First-principles data

## Pd<sub>6</sub>SnPb (space group Fm-3m, #225)
WC results
remark: doubtful: it includes the strain energy of another functional's geometry
ΔH<sub>mix</sub> relative to Pd<sub>3</sub>Pb (Pm-3m) and Pd<sub>3</sub>Sn (Pm-3m): 4.502 meV per atom